DFT results

According to r²SCAN on r²SCAN+rVV10 geometries, a surface Si atom (bonded to 3 Ge, and to O of the adsorbate; 1.6 Å below the adsorbate-free surface's top heavy atom) beside adsorbed atomic O on clean Si<sub>0.5</sub>Ge<sub>0.5</sub>(100)-p(2×2) with buckled dimers (θ = 0.82 nm⁻²) (remark: one random arrangement of the alloy; a bond of the surface opens) has a ground-state q<sub>Bader</sub>(Si) of 1.06 e and a Bader charge of Si with the core hole (hole charge included) of 0.36 e.
According to r2SCAN meta-GGA, a boron-on-beryllium substitution in α-beryllia (net magnetization 0 μB (q = -3), 1 μB (q = -4), metastable geometry for q = -3) (remark: the same atoms are lower as another defect; an unsure charge correction; such barriers missed their lab check, and real ones can be far lower) has a classical thermal barrier for electron capture from the 1D configuration-coordinate model, starting charge state -3 of 0.10 eV and an electron capture barrier from Marcus theory (initial charge state -3) of 0.07 eV.
At the PBE0-D3(BJ)//ωB97X-D3(BJ) level, the protonolysis reaction ZnH(C<sub>2</sub>H<sub>5</sub>)(g) + H<sub>2</sub>(g) → ZnH<sub>2</sub>(g) + C<sub>2</sub>H<sub>6</sub>(g) (remark: the same calculation in ωB97M-V missed its lab check on activation energies) shows an enthalpy barrier at 298 K with respect to the free reactants on the singlet potential energy surface of 149.3 kJ mol⁻¹.
According to r2SCAN meta-GGA, MgZnO<sub>2</sub> in space group Pmc2₁ doped to 1.3×10²¹ cm⁻³ with Sb on the Mg sublattice (6.25% of sites) (ordered alloy, periodic neutral dopants, undoped r2SCAN lattice, site symmetry m, no SOC) (remark: not checked against measurements; another form is close in energy, and other methods may prefer it) has a theoretical second in-gap impurity band from the bottom, centroid E − E<sub>VBM</sub> of 0.66 eV, a theoretical lower band edge of the next-to-lowest impurity band in the gap, above E<sub>V</sub> of 0.55 eV, a theoretical top of the second-lowest impurity band in the gap above the valence band edge of 0.68 eV, an occupation fraction of the 2nd-lowest gap-state impurity band of 100 %, a Sb-projected weight of the second-lowest impurity band within the bandgap of 23 % and a share on Sb's neighbours of the second-lowest impurity band in the gap of 55 %.
At the PBEsol ΔSCF on r²SCAN+rVV10 geometries level, a Si atom (bonded to 2 H, and to 2 Ni and Si of the surface) of intact adsorbed SiH2 on clean NiSi(010) (Pnma setting, b the shortest axis) (θ = 0.89 nm⁻²) (remark: not checked against measurements; the thin slab distorts; the surface is metastable, as it has a lower form; at best metastable, as a reacted form is lower; a bond of the surface opens) shows a Si 2p3/2 BE shift from Si with 2 bonded H neighbors in SiH<sub>2</sub> vapor (WF of the adsorbate-free surface added) of -4.26 eV.
According to r2SCAN meta-GGA, a pair made of a silicon-on-aluminum substitution and a gallium-on-aluminum substitution in alpha-aluminum oxide [R-3c] (charge -1, atom: Ga with 6 O at 2.10 to 2.58 Å, part of the defect) has a Ga Bader charge q (ground state) of 0.81 e.
According to r2SCAN meta-GGA, Mg-doped 3C-SiC (F-43m, 7.6×10²⁰ cm⁻³, 1.56% of C sites substituted) (ordered array of charge-neutral dopants, undoped r2SCAN cell parameters, dopant point group 3m) (remark: not checked against measurements; another form is close in energy, and other methods may prefer it) has a mean nearest-neighbour distance of magnesium of 2.270 Å, a shortest nearest-neighbour bond length at the magnesium atom of 2.103 Å, a d<sub>max</sub>(Mg–NN) of 2.776 Å, a displacement Δr of Mg relative to the host lattice site of 1.37 Å, an average first-shell distance around the replaced atom in the undoped lattice of 1.887 Å and a mean Δa/a<sub>0</sub> (free cell) of 0.290 %.
At the HSE06 on r²SCAN geometries level, Ni_Al at an a-type edge threading dislocation in aluminum nitride (AlN) [P6<sub>3</sub>mc] (Burgers vector 1/3⟨11-20⟩, line along [0001], glide plane (1-100), core structure: 4 ring, one defect per 10.0 Å of line) (remark: the same calculation in r2SCAN missed its lab check in Si; the clean core has a lower form, which was corrected for; the core shifts or is rebuilt, so it depends on the defects' spacing) shows an E<sub>b</sub> to the dislocation (q = -1, E<sub>b</sub> > 0 attractive) of 1.51 eV, an E<sub>b</sub> to the dislocation (q = +1, E<sub>b</sub> > 0 attractive) of 2.00 eV and an E<sub>b</sub> to the dislocation (q = 0, E<sub>b</sub> > 0 attractive) of 1.10 eV.
At the r²SCAN+rVV10//rev-vdW-DF2 level, the reaction Co(acac)3* → Co(CH3C(O)CHC(CH2)O)(acac)2* + H* on Co/Si-terminated CoSi(100) precovered with 2.6 CH3 per nm² (1.56 nm² cell, acac: acetylacetonate) (remark: the same calculation in rev-vdW-DF2 missed its lab check on clean surfaces' barriers; the slab's lower magnetic state isn't used) shows a forward activation barrier from the adsorbed reactant of 0.54 eV and a transition-state destabilisation relative to the clean surface, both energies referenced to the gas (positive = less stable) of 0.22 eV.
According to optB88-vdW//rev-vdW-DF2, the loss of one H atom from adsorbed HCOOH to the Ru(0001) surface, leaving HCOO* and H*, at an oxygen precoverage of 9.8 atoms per nm² (A = 1.02 nm²) (remark: the same calculation in rev-vdW-DF2 missed its lab check on clean surfaces' barriers; any barrier to entering the layer is left out) has an E<sub>TS</sub> − E(gas-phase reactant) of -0.22 eV.
According to RPBE on rescaled rev-vdW-DF2 geometries, one Rh atom filling a single Mo vacancy 1.5 Å beneath the Si-terminated (110) facet of Mo<sub>3</sub>Si (remark: the same calculation in rev-vdW-DF2 missed its lab check on pure metals) has an E<sub>f</sub>(Rh_Mo) with respect to solid Rh and Mo of 0.36 eV and a seg. energy (ref. like site at depth 4.1 Å, negative favors this site) of -0.19 eV.
According to r2SCAN meta-GGA, a Ga atom (bonded to 5 O; 3.76 Å from the defect) at interstitial H (charge -1; as a hydroxyl; nearest metals Ga at 2.4 Å, Ga at 2.5 Å, Ga at 2.5 Å, In at 2.9 Å and Ga at 3.2 Å) in amorphous indium gallium oxide with an atomic In:Ga ratio of 1:2 (remark: such values missed their lab check; a learned potential made the glass; metals trap two of the electrons, and in HSE06 such forms are almost never as stable as charge +1) has a ⁷¹Ga quadrupole coupling constant (C_Q) of -11.7 MHz and a quadrupolar asymmetry of 0.84.
According to PBEsol ΔSCF on r²SCAN geometries, N on O's site next to N on O's site in ZrSiO4 [I41/amd] (charge 0, atom: Zr with 2 N at 2.07 to 2.24 Å and 6 O at 2.10 to 2.41 Å, 2.1 Å from the defect) (remark: such values missed their lab check, which had only other elements) has a Zr 3d XPS chemical shift relative to the defect-free host of -1.01 eV.
According to RPBE on r²SCAN+rVV10 geometries, a ferroelectric Pca2_1 ZrO<sub>2</sub>(001) film sandwiched between Zr-terminated ZrB<sub>2</sub>(0001) electrodes under short-circuit conditions (t<sub>FE</sub> = 8 cation layers, ZrB<sub>2</sub> (AlB<sub>2</sub> type) strained to the FE, abrupt interfaces, single domain, P referenced to Fm-3m fluorite) (remark: not checked against measurements; the film became distorted at an interface) has an out-of-plane E-field in the film (negative if depolarizing) of -2.3 MV/cm.
According to PBEsol ΔSCF on r²SCAN+rVV10 geometries, an O atom (bonded to Ru, and to Ga and In of the surface) of intact adsorbed RuO4 on clean In<sub>0.5</sub>Ga<sub>0.5</sub>As(110) (θ = 0.69 nm⁻²) (remark: its lab check passed, but had no case like this; the alloy is an ordered stand-in; a bond of the surface opens; less sure, as electrons probably drifted into a level that the hole pulls down) has an O 1s BE (vs. E<sub>vac</sub> of the adsorbate-free surface, one-point calibration to experiment) of 535.33 eV.
At the HSE06 hybrid DFT level, a mercury-on-silicon substitution in beta-silicon nitride (charge -3, spin 1/2, about Cs symmetry, nucleus: N with 3 Si at 1.74 to 1.79 Å, 2.61 Å from the atom with the most spin) (remark: this charge is never the stable one) shows a ¹⁴N principal hyperfine coupling constant (smallest in magnitude) of 4.71 MHz, a ¹⁴N HFC principal value A<sub>ii</sub> (second largest in magnitude) of 4.72 MHz, an A(¹⁴N) principal value (largest in magnitude) of 18.1 MHz and a core-polarization correction to the ¹⁴N Fermi-contact hyperfine coupling of -4.36 MHz.
According to r2SCAN meta-GGA, an In atom (neighbours O at 2.10, 2.12, 2.15 and 2.21 Å; H at 1.80 Å; nearest metal Zn at 3.03 Å; 1.8 Å from the defect) at an O vacancy with one H 2.4 Å away (charge 0; as H on metal; the missing O was bonded to 2 In, 1 Ga and 1 Zn; the metals nearest to the vacant site are In at 2.0 Å, In at 2.1 Å, Ga at 2.2 Å, Zn at 2.5 Å and Zn at 3.6 Å) in non-crystalline In–Ga–Zn oxide with [In]:[Ga]:[Zn] = 1:3:2 (remark: a learned potential made the glass; this form is never the stable one in HSE06) has a s-orbital spin population in the atom's PAW sphere of 0.003 electrons, a p-projected spin density integrated over the atomic PAW sphere of 0.007 electrons and a d spin density integrated over the atom's PAW sphere of 0.002 electrons.
According to RPBE//r²SCAN+rVV10, the reaction La* + 3 Cl* + DME(g) → La vacancy + LaCl3(DME)(g) (DME = 1,2-dimethoxyethane) at a top La atom (originally bonded to 8 Cl) on (10-10) facet of LaCl<sub>3</sub> (cell area 1.96 nm²) (remark: not checked against measurements) has an overall reaction energy per removed atom of 1.08 eV.
According to r2SCAN meta-GGA, a Zn atom (bonded to 4 O; to 5 O without the defect; 2.68 Å from the defect) at interstitial H (charge -1; as H on metal; nearest metals Zn at 1.6 Å, Zn at 1.8 Å, Zn at 2.7 Å, Zn at 3.0 Å and Ga at 3.1 Å) in non-crystalline In–Ga–Zn oxide with [In]:[Ga]:[Zn] = 1:1:4 (remark: not checked against measurements; a learned potential made the glass; usually not the lowest form at this charge; without the cell's charged background, about 0.2 eV higher per unit of positive charge; with the core hole its sign may differ) has a Zn 1s binding energy shift without final-state effects, relative to the Zn average in the defect-free film of 0.26 eV and an initial-state Zn 1s core-level shift (CLS) from the same atom's binding energy in the pristine structure of 0.14 eV.
According to PBEsol on HSE06 geometries, a pair made of a manganese-on-gallium substitution and a cadmium-on-gallium substitution in wurtzite gallium(III) nitride (charge +1, spin 1, about Cs symmetry, nucleus: N with 1 Mn at 1.74 Å, 2 Ga at 2.01 Å and 1 Cd at 2.28 Å, 1.74 Å from the atom with the most spin) has a ¹⁴N Fermi contact hyperfine constant of -1.45 MHz, an axial part b of the ¹⁴N hyperfine interaction (A∥ = a<sub>iso</sub> + 2b) of -1.48 MHz, a C<sub>Q</sub>(¹⁴N) of 0.54 MHz and a local spin population from Voronoi analysis of 0.044 electrons.
According to HSE06 hybrid DFT, F on O's site in amorphous Ga-Zn oxide (Ga:Zn = 5:1) (at an O site originally bonded to Ga at 1.84 Å, Ga at 1.86 Å, Zn at 2.03 Å, Fermi level at the conduction band minimum, against ½F2 and ½O2) (remark: a learned potential made the glass; not checked against measurements; one site in one model; the ion has left its site, so it's more like an interstitial near a neutral vacancy) has a formation energy at charge -1 of -0.02 eV.
At the rev-vdW-DF2 level, NO on iridium(111) with a Me-amd precoverage of 2.5 per nm² (1.61 nm² cell, Me-amd: N,N'-dimethylacetamidinate) (remark: this method missed its lab check on clean surfaces; the clean surface's cell may differ in width) shows an adsorption energy difference from the bare surface (positive if weaker) of -0.26 eV.
At the HSE06 hybrid DFT level, Zn on Ga's site next to interstitial H in zinc-blende GaP [F-43m] (charge -1, spin 1/2, about Cs symmetry, nucleus: Zn with 4 P at 2.33 to 2.42 Å and 1 H at 2.44 Å, part of the defect, 3.89 Å from the atom with the most spin) (remark: this charge is never the stable one; the isotropic part lacks core polarization) shows an isotropic part of the zinc-67 hyperfine coupling of 36.4 MHz and an axial component (A∥ − A<sub>iso</sub>)/2 of the ⁶⁷Zn hyperfine tensor of 2.12 MHz.
According to ωB97X-D3(BJ), the protonolysis reaction Si(NH<sub>2</sub>)<sub>3</sub>(OCH<sub>3</sub>)(g) + NH<sub>3</sub>(g) → Si(NH<sub>2</sub>)<sub>4</sub>(g) + CH<sub>3</sub>OH(g) has a new Si–N bond length in the first product of 1.72 Å, a Mayer bond index for the Si-N bond formed in the first product of 1.18, a Hirshfeld charge of Si in the first product of 0.46 e, a H-O bond length in the second product (bond formed by the reaction) of 0.96 Å and a second-product Mayer bond order for the newly created H–O bond of 0.98.
At the HSE06 on r²SCAN geometries level, an O atom (bonded to 3 Ga; 3.10 Å from the defect) at interstitial H (charge +1; as a hydroxyl; nearest metals Ga at 2.4 Å, Ga at 2.4 Å, Ga at 2.8 Å, Ga at 3.0 Å and Ga at 3.3 Å) in amorphous Ga<sub>2</sub>O<sub>3</sub> (remark: such values missed their lab check; a learned potential made the glass) shows an electric quadrupole coupling constant C_Q of the O-17 nucleus of 5.71 MHz.
At the r2SCAN meta-GGA level, Ni interstitial in a-MgAl<sub>2</sub>O<sub>4</sub> (charge state q = 0, lowest-energy site per supercell, averaged over supercells) (remark: this method missed its lab check; a learned potential made the glass) shows a shortest interatomic distance from Ni of 1.86 Å.
At the r2SCAN meta-GGA level, a Ge dangling bond (backed by three Ge) with As in place of the Ge near the interface of GeO2 on Ge(001) (1.4 Å into the Ge from interface 2) (remark: one site in one model; not checked against measurements) shows a passivation reaction energy (negative if exothermic) exchanging atoms with grey As and Ge (Fermi level at mid-gap of Ge) of -0.61 eV.
According to rev-vdW-DF2, the reaction Rh(MeCp)* + O* → Rh* + cyclo[C(CH3)(O)CHCHCHCH]* on Rh(100) (remark: this method missed its lab check; a ligand is bound by another atom than usual; an adsorbate's ring lies on the surface, and has nearly left its metal; the saddle is only one stage's, and another may be higher; DFT didn't follow the whole path) has a reaction barrier referenced to the separately adsorbed reactants of 1.81 eV.
According to rev-vdW-DF2, the reaction Ti(CH3)Cl3* + Al* → Ti(CH3)Cl2* + AlCl* on Al-terminated Al3Ti(110) (remark: this method puts whole depositions too far uphill) has a reaction energy with each species adsorbed separately of 0.11 eV.
At the r2SCAN meta-GGA level, a Ga atom (bonded to 4 O at 1.80 to 1.87 Å) in non-crystalline In–Ga–Zn oxide with [In]:[Ga]:[Zn] = 10:1:1 (no defects, quench #6) (remark: such values missed their lab check; a learned potential made the glass) shows a ⁷¹Ga quadrupole coupling constant (C_Q) of 15.4 MHz and a quadrupolar asymmetry of 0.31.
At the r²SCAN+rVV10 level, the band of the scissor of CH2 bonded to C and N (mixed with the antisymmetric deformation of CH3 bonded to C; 2 modes per cell) at the reacting site after the step Si-H* + Hf(NEtMe)4 → Si-Hf(NEtMe)3* + HNEtMe on Si(111), with one H on each top Si atom (1.2 nm² cell) (remark: not checked against measurements; the product may have lower forms) shows a surface-normal component of the infrared intensity per cell of 1.1 km/mol.
At the HSE06//r²SCAN+rVV10 level, the reaction HBr(g) → HBr(surface, split or whole) on initially clean rutile GeO<sub>2</sub>(110) with 8.4 adsorbed HBr molecules per nm² (cell area 1.07 nm²) (remark: not checked against measurements; a rebuilt layer, which a real surface needn't reach; sensitive to the slab's thickness) shows a mean reaction energy between zero coverage and this coverage of -0.72 eV and a mean energy change of the reaction on going from 5.6 nm⁻² to this coverage of -0.56 eV.